Computed values

Mg2SbAs3 in C2; hybrid DFT (HSE06); E_f -0.37 eV atom⁻¹